Simulation summary

bare β-Si3N4(10-10), surface N atom (bonded to 3 Si, and to Hf of the adsorbate; 0.2 Å above the adsorbate-free surface's top heavy atom) beside reacted Hf(NMe2)4 (split into C6H17HfN3 (on N and Si), H (on N) and C2H6N (on Si)), coverage 0.76 per nm² by r2SCAN+rVV10 (remark: other products may be lower) -> d_min(N–Si) 1.77 Å, maximum bond distance r_max(N–Si) 1.84 Å, N–Hf bond length to the adsorbate 2.41 Å